First-principles data

Compound; Theory; Remark; Result
a-Si:H (73 at.% Si and 27 at.% H, density 2.090 g/cm³); r2SCAN+rVV10; a learned potential made the glass; "harmonic heat capacity (100 K) 0.314 J/(g K); harmonic heat capacity (150 K) 0.490 J/(g K); harmonic heat capacity (200 K) 0.634 J/(g K); harmonic heat capacity (250 K) 0.742 J/(g K); harmonic heat capacity (300 K) 0.821 J/(g K); harmonic heat capacity (400 K) 0.922 J/(g K)"
a-Zn27.5Sn12.5Ga3O57; r2SCAN+rVV10; a learned potential made the glass; "harmonic heat capacity (500 K) 0.514 J/(g K); harmonic heat capacity (600 K) 0.529 J/(g K)"
CoNiB amorphous alloy (atomic ratio Co:Ni:B = 62:5:33); r2SCAN meta-GGA; a learned potential made the glass; "harmonic heat capacity (500 K) 0.537 J/(g K); harmonic heat capacity (600 K) 0.550 J/(g K)"
a-Hf–Al–O–N (19.2 at.% Hf, 18.5 at.% Al, 54.9 at.% O and 7.5 at.% N); r2SCAN+rVV10; a learned potential made the glass; "harmonic heat capacity (500 K) 0.439 J/(g K); harmonic heat capacity (600 K) 0.458 J/(g K)"
a-Si–Sb–Te (20 at.% Si, 43 at.% Sb and 37 at.% Te); r2SCAN+rVV10; a learned potential made the glass; "harmonic heat capacity (100 K) 0.173 J/(g K); harmonic heat capacity (150 K) 0.198 J/(g K); harmonic heat capacity (200 K) 0.212 J/(g K); harmonic heat capacity (250 K) 0.220 J/(g K); harmonic heat capacity (300 K) 0.224 J/(g K); harmonic heat capacity (400 K) 0.230 J/(g K)"
a-Si28Al4.2Ca2.8O65; r2SCAN+rVV10; a learned potential made the glass; "harmonic heat capacity (500 K) 0.962 J/(g K); harmonic heat capacity (600 K) 1.02 J/(g K)"
a-GeTeSe2; r2SCAN+rVV10; a learned potential made the glass; "harmonic heat capacity (100 K) 0.198 J/(g K); harmonic heat capacity (150 K) 0.233 J/(g K); harmonic heat capacity (200 K) 0.250 J/(g K); harmonic heat capacity (250 K) 0.260 J/(g K); harmonic heat capacity (300 K) 0.265 J/(g K); harmonic heat capacity (400 K) 0.271 J/(g K)"
a-Zn23.2In6.8Sn6.3Si5.9O57.8; r2SCAN+rVV10; a learned potential made the glass; "harmonic heat capacity (500 K) 0.536 J/(g K); harmonic heat capacity (600 K) 0.554 J/(g K)"
amorphous Fe65Co17Nb13Zr5; r2SCAN meta-GGA; "a learned potential made the glass; some cells are partly ordered"; "harmonic heat capacity (100 K) 0.229 J/(g K); harmonic heat capacity (150 K) 0.302 J/(g K); harmonic heat capacity (200 K) 0.338 J/(g K); harmonic heat capacity (250 K) 0.357 J/(g K); harmonic heat capacity (300 K) 0.368 J/(g K); harmonic heat capacity (400 K) 0.380 J/(g K)"
a-Si21.9Na12.1Al6.5O59.5; r2SCAN+rVV10; a learned potential made the glass; "harmonic heat capacity (500 K) 1.01 J/(g K); harmonic heat capacity (600 K) 1.06 J/(g K)"
a-GeSbSe (atomic ratio Ge:Sb:Se = 38:25:37); r2SCAN+rVV10; a learned potential made the glass; "harmonic heat capacity (500 K) 0.281 J/(g K); harmonic heat capacity (600 K) 0.283 J/(g K)"
MoNiTiCo amorphous alloy (atomic ratio Mo:Ni:Ti:Co = 55:17:17:11); r2SCAN meta-GGA; "a learned potential made the glass; some cells are partly ordered"; "harmonic heat capacity (500 K) 0.315 J/(g K); harmonic heat capacity (600 K) 0.317 J/(g K)"
a-In18.6Si9.5Sn8.4O63.6; r2SCAN+rVV10; a learned potential made the glass; "harmonic heat capacity (500 K) 0.492 J/(g K); harmonic heat capacity (600 K) 0.511 J/(g K)"
a-Si–Ca–O–N (34.3 at.% Si, 3 at.% Ca, 45.2 at.% O and 17.6 at.% N); r2SCAN+rVV10; a learned potential made the glass; "harmonic heat capacity (100 K) 0.234 J/(g K); harmonic heat capacity (150 K) 0.384 J/(g K); harmonic heat capacity (200 K) 0.513 J/(g K); harmonic heat capacity (250 K) 0.623 J/(g K); harmonic heat capacity (300 K) 0.716 J/(g K); harmonic heat capacity (400 K) 0.858 J/(g K)"
a-Pb–O–Bi–Si (9.8 at.% Pb, 62.9 at.% O, 2.8 at.% Bi and 24.5 at.% Si); r2SCAN+rVV10; a learned potential made the glass; "harmonic heat capacity (500 K) 0.479 J/(g K); harmonic heat capacity (600 K) 0.504 J/(g K)"
CoTa amorphous alloy (atomic ratio Co:Ta = 82:18); r2SCAN meta-GGA; "a learned potential made the glass; some cells are partly ordered"; "harmonic heat capacity (100 K) 0.180 J/(g K); harmonic heat capacity (150 K) 0.235 J/(g K); harmonic heat capacity (200 K) 0.263 J/(g K); harmonic heat capacity (250 K) 0.278 J/(g K); harmonic heat capacity (300 K) 0.287 J/(g K); harmonic heat capacity (400 K) 0.296 J/(g K)"
a-SiN0.852 (density 2.952 g/cm³); r2SCAN+rVV10; a learned potential made the glass; "harmonic heat capacity (100 K) 0.182 J/(g K); harmonic heat capacity (150 K) 0.339 J/(g K); harmonic heat capacity (200 K) 0.479 J/(g K); harmonic heat capacity (250 K) 0.598 J/(g K); harmonic heat capacity (300 K) 0.696 J/(g K); harmonic heat capacity (400 K) 0.836 J/(g K)"
CoCrB amorphous alloy (atomic ratio Co:Cr:B = 52:20:28); r2SCAN meta-GGA; a learned potential made the glass; "harmonic heat capacity (500 K) 0.526 J/(g K); harmonic heat capacity (600 K) 0.537 J/(g K)"
a-C:H (59 at.% C and 41 at.% H, density 1.718 g/cm³); r2SCAN+rVV10; a learned potential made the glass; "harmonic heat capacity (100 K) 0.254 J/(g K); harmonic heat capacity (150 K) 0.441 J/(g K); harmonic heat capacity (200 K) 0.632 J/(g K); harmonic heat capacity (250 K) 0.826 J/(g K); harmonic heat capacity (300 K) 1.02 J/(g K); harmonic heat capacity (400 K) 1.39 J/(g K)"
a-Si26.1Mg7.1P2.1O64.7; r2SCAN+rVV10; "a learned potential made the glass; the cells have voids"; "harmonic heat capacity (100 K) 0.275 J/(g K); harmonic heat capacity (150 K) 0.432 J/(g K); harmonic heat capacity (200 K) 0.563 J/(g K); harmonic heat capacity (250 K) 0.670 J/(g K); harmonic heat capacity (300 K) 0.760 J/(g K); harmonic heat capacity (400 K) 0.895 J/(g K)"
a-Al–Mg–B–O–N (29.2 at.% Al, 9.9 at.% Mg, 3.9 at.% B, 51.9 at.% O and 5.1 at.% N); r2SCAN+rVV10; a learned potential made the glass; "harmonic heat capacity (500 K) 1.05 J/(g K); harmonic heat capacity (600 K) 1.10 J/(g K)"
a-Si18.5B13.1Y4.7O63.7; r2SCAN+rVV10; a learned potential made the glass; "harmonic heat capacity (100 K) 0.270 J/(g K); harmonic heat capacity (150 K) 0.404 J/(g K); harmonic heat capacity (200 K) 0.518 J/(g K); harmonic heat capacity (250 K) 0.614 J/(g K); harmonic heat capacity (300 K) 0.696 J/(g K); harmonic heat capacity (400 K) 0.823 J/(g K)"
a-InGeTeS (atomic ratio In:Ge:Te:S = 7:9:72:12); r2SCAN+rVV10; a learned potential made the glass; "harmonic heat capacity (500 K) 0.223 J/(g K); harmonic heat capacity (600 K) 0.224 J/(g K)"
amorphous Ga32Si28W20Zn20 oxide; r2SCAN+rVV10; a learned potential made the glass; "harmonic heat capacity (500 K) 0.550 J/(g K); harmonic heat capacity (600 K) 0.575 J/(g K)"
a-In24.4Si8Mg7.6O60.1; r2SCAN+rVV10; a learned potential made the glass; "harmonic heat capacity (500 K) 0.527 J/(g K); harmonic heat capacity (600 K) 0.547 J/(g K)"
CoFeB amorphous alloy (atomic ratio Co:Fe:B = 42:38:20); r2SCAN meta-GGA; a learned potential made the glass; "harmonic heat capacity (500 K) 0.488 J/(g K); harmonic heat capacity (600 K) 0.497 J/(g K)"
a-GeTeSeS (atomic ratio Ge:Te:Se:S = 27:36:27:10); r2SCAN+rVV10; a learned potential made the glass; "harmonic heat capacity (100 K) 0.195 J/(g K); harmonic heat capacity (150 K) 0.230 J/(g K); harmonic heat capacity (200 K) 0.247 J/(g K); harmonic heat capacity (250 K) 0.257 J/(g K); harmonic heat capacity (300 K) 0.262 J/(g K); harmonic heat capacity (400 K) 0.268 J/(g K)"
amorphous Zr36Ti27Hf22Y15 oxide; r2SCAN+rVV10; a learned potential made the glass; "harmonic heat capacity (500 K) 0.503 J/(g K); harmonic heat capacity (600 K) 0.520 J/(g K)"
a-PSe (atomic ratio P:Se = 9:91); r2SCAN+rVV10; a learned potential made the glass; "harmonic heat capacity (500 K) 0.327 J/(g K); harmonic heat capacity (600 K) 0.329 J/(g K)"
FeCuB amorphous alloy (atomic ratio Fe:Cu:B = 61:10:29); r2SCAN meta-GGA; a learned potential made the glass; "harmonic heat capacity (500 K) 0.529 J/(g K); harmonic heat capacity (600 K) 0.541 J/(g K)"
a-Zn16.7Sn10.7Ge7.2Al5.2O60.2; r2SCAN+rVV10; a learned potential made the glass; "harmonic heat capacity (500 K) 0.554 J/(g K); harmonic heat capacity (600 K) 0.574 J/(g K)"
amorphous Hf48Y25La18Al9 oxide; r2SCAN+rVV10; a learned potential made the glass; "harmonic heat capacity (100 K) 0.141 J/(g K); harmonic heat capacity (150 K) 0.209 J/(g K); harmonic heat capacity (200 K) 0.261 J/(g K); harmonic heat capacity (250 K) 0.298 J/(g K); harmonic heat capacity (300 K) 0.325 J/(g K); harmonic heat capacity (400 K) 0.359 J/(g K)"